Calculated properties

tetragonal CsRbCaCl4 [No. 107], +2.4% biaxial strain in the (001) plane by r²SCAN => strain normal to the (001) plane -1.146 %
Ba3Pd3Zn3CdSi2 [Cm] by N12 => density of states within about 0.4 eV of the Fermi level 0.569 states/eV per atom
tetragonal Nb4CuGa [No. 97] by r2SCAN-L => formation energy -0.11 eV per atom
Rh3CuAl4 [P4/mmm] by SevenNet-0 (machine-learned potential) (remark: without LO-TO splitting) => highest zone-center phonon frequency 356 cm⁻¹
orthorhombic Mg2AsN3 [No. 36] by DD-RSH-CAM => calculated smallest direct gap 5.040 eV
trigonal Pd2In3 [No. 164], -2.4% biaxial strain in the (0001) plane by TM => volume 19.1 Å³ per atom
GeGa4STe6 [P-3m1] by r2SCAN+rVV10 => density 6.097 g/cm³, mean distance to the nearest neighbour 2.739 Å, lattice constant a 3.974 Å, lattice constant c 22.89 Å, mean distance from the Ga site to its 6 nearest neighbours 2.800 Å
Sn2C [Fm-3m] by MS2 => density of states within about 0.2 eV of the Fermi level 0.284 states/eV per atom, mean Fermi velocity 7.449 10⁵ m/s